First-principles data

formula & space group & method & result \\
\hline
BaAu10In2 & Fmmm, no. 69 & r2SCAN meta-GGA & spectral reflectance R(λ) at 450 nm 59 %; spectral reflectance R(λ) at 550 nm 72 %; spectral reflectance R(λ) at 633 nm 73 %; spectral reflectance R(λ) at 650 nm 73 % \\
Cu7Au & Fm-3m, no. 225 & r2SCAN meta-GGA & total DOS at the Fermi energy calculated with SOC 0.28 per eV per atom \\
YNi2Zn2 & I4/mmm, no. 139 & r2SCAN meta-GGA & absorptive part of the interband relative permittivity at 3 eV 10; absorptive part of the interband relative permittivity at 5 eV 4.3 \\
Sr12Cu5In & Immm, no. 71 & r2SCAN meta-GGA & EFG V_zz (In) 3.39 ×10²¹ V/m²; indium electric field gradient (EFG) asymmetry parameter 0.39; In quadrupolar coupling constant C_Q (absolute value) 63.3 MHz; maximum indium nuclear quadrupole resonance (NQR) frequency 10.4 MHz \\
RbCu2MoBr8 & P-1, no. 2 & r2SCAN+U+rVV10 & energy above the convex hull 45 meV/atom; ρ 4.37 g cm⁻³ \\
CaY2Pd2 & P4/mbm & r2SCAN meta-GGA & free-carrier plasma energy without interband screening 3.14 eV; minimum unscreened ħω_p over polarizations 3.07 eV; first (lowest) plasmon energy 10.23 eV; localized surface plasmon resonance quality factor −ε_1/ε_2 at 633 nm 0.41; absorptance averaged over the solar spectrum in the opaque limit 40 %; fraction of daylight transmitted by a 10-nm-thick film 38 % \\
La2MgAlO6 & R-3, no. 148 & r2SCAN meta-GGA & computed full band gap of the gapped spin channel 5.09 eV \\
PaOBr3 & C2/m & r2SCAN+rVV10 & electron m* (∥ b) 9.0 m_0 \\